{"formula": "bixbyite indium oxide", "sg": "Ia3̄", "case": "Mg-Ga pair (Mg_In–Ga_In), charge 0, spin 1/2, on the In site with 6 O at a mean 2.18 Å and the In site with 6 O at a mean 2.19 Å, about C1 symmetry, nucleus: In with 6 O at 2.18 to 2.20 Å, 3.78 Å from the atom with the most spin", "xc": "PBEsol on HSE06 geometries", "remark": "a lower, rearranged state exists; the isotropic part lacks core polarization", "indium-115 isotropic HFC constant [MHz]": -36.5, "¹¹⁵In anisotropic HF coupling A_aniso (A∥ = A_iso + 2A_aniso) [MHz]": -0.75}